| Compound | Symmetry | Functional | Result |
|---|---|---|---|
| ordered Ga0.6Al0.4As | R3m | DFT (r2SCAN) | density ρ 4.641 g/cm3; mean NN distance 2.455 Å; a 4.011 Å; c lattice constant 49.12 Å; average nearest-neighbor distance at the 4-coordinate As site 2.456 Å |
| ZnCdNi4O8 | F-43m | DFT (PBEsol) | density ρ 6.254 g/cm3; mean NN distance 1.954 Å; a 8.311 Å; average nearest-neighbor distance at the 6-coordinate Ni site 1.944 Å |